PdAu2Ga3 in Pmc21 | r2SCAN | ε_1 at 633 nm -7.2 | imaginary relative permittivity (2nk) at 633 nm 30
C16H32N6NiO14 in P-1, triclinic | r2SCAN+rVV10 | width of the fully spin-polarized energy window below the VBM 0.11 eV | width of the fully spin-polarized energy window above the CBM 0.01 eV
CaMoO3(SeO3) in P-1, triclinic | r2SCAN | electron effective mass along b 0.74 m₀ | m_e* (8° from [10−1]) 30 m₀
Sc3PS2 in P-3m1 | r2SCAN | per-atom electron population of the occupied Sc(3d) states 1.9 | band center ε_3d − E_F of occupied Sc states -3.60 eV | per-atom electron population of the occupied P(3p) states 4.1 | band center ε_3p − E_F of occupied P states -3.57 eV | per-atom electron population of the occupied S(3p) states 4.8 | band center ε_3p − E_F of occupied S states -5.51 eV
C12H15ClN4O8 in P-1, triclinic | r2SCAN+rVV10 | formation enthalpy -0.23 eV atom⁻¹
Ba2Cu6As3 in P-62m, hexagonal | r2SCAN | ρλ along the worst axis 202 ×10⁻¹⁶ Ω m²
Zr3Pt3Sb4 in I-43d, cubic | r2SCAN | per-atom electron population of the occupied Zr(4d) states 3.0 | normalized first moment of the occupied Zr 4d projected density of states about the VBM -2.30 eV | per-atom electron population of the occupied Pt(5d) states 9.0 | normalized first moment of the occupied Pt 5d projected density of states about the VBM -3.94 eV | per-atom electron population of the occupied Sb(5s) states 1.6 | normalized first moment of the occupied Sb 5s projected density of states about the VBM -9.60 eV
C20H20N4 in P-1, triclinic | r2SCAN+rVV10 shifted to the HSE06 gap | long-wavelength limit of the optical refractive index n_∞ 1.77 | ε_∞ 3.12 | refractive index at 589 nm 1.81 | Δn(λ → ∞) 0.428 | 589 nm birefringence 0.484 | V_d 24
YPd2Pt in P4/mmm, tetragonal | r2SCAN | V_zz(Y) 1.71 ×10²¹ V/m² | Y quadrupolar asymmetry parameter η_Q 0.00 | V_zz(Pd) -8.89 ×10²¹ V/m² | Pd quadrupolar asymmetry parameter η_Q 0.03 | Pd quadrupolar coupling constant C_Q (absolute value) 142 MHz | highest nuclear quadrupole resonance frequency of palladium 42.5 MHz
TlAgMnBr5 in C2/c, monoclinic | r2SCAN+U+rVV10 | ρλ along the worst axis 122 ×10⁻¹⁶ Ω m² | transport spin polarization 100 %
LaPdZnSi2 in I-4m2, tetragonal | r2SCAN | σ_abs/V for a small spherical nanoparticle in water at λ = 400–700 nm 13 μm²/μm³ | σ_abs/V for a small spherical nanoparticle in water at λ = 700–1350 nm 5.9 μm²/μm³
NaYIn4S8 in R3m, rhombohedral | r2SCAN shifted to the HSE06 gap | calculated absorption edge offset above E_g 0.37 eV | optical absorption edge at 10 μm⁻¹ (direct transitions only) 3.07 eV | optical absorption coefficient for vertical transitions at a wavelength of 589 nm 3.0 per μm | η_max of an ideal 0.5 μm thick solar cell (direct transitions only) 24.3 %
CsTl2AtF2 in P21/m, monoclinic | r2SCAN+rVV10 | per-atom electron population of the occupied Cs(5p) states 5.9 | normalized first moment of the occupied Cs 5p projected density of states about the VBM -7.20 eV | per-atom electron population of the occupied Tl(6s) states 1.8 | normalized first moment of the occupied Tl 6s projected density of states about the VBM -3.57 eV | per-atom electron population of the occupied Tl(6p) states 0.7 | normalized first moment of the occupied Tl 6p projected density of states about the VBM -2.52 eV
Cs4Zn2PbGe in Amm2, orthorhombic | r2SCAN | electronic band gap at the r2SCAN level without SOC 0.63 eV
Zr3Ta in Cmcm | r2SCAN | reflectivity for light of wavelength 450 nm 53 % | reflectivity for light of wavelength 550 nm 52 % | reflectivity for light of wavelength 633 nm 56 % | reflectivity for light of wavelength 650 nm 57 %
WNiPt in Imm2 | r2SCAN | plasma frequency 5.36 eV | RMS Fermi velocity 5.26 ×10⁵ m/s | ρ_0λ product 9.74 ×10⁻¹⁶ Ω m² | minimum plasma energy ħω_p 3.52 eV | maximum plasma frequency 7.02 eV | figure of merit ρλ along the optimal transport axis 6.01 ×10⁻¹⁶ Ω m²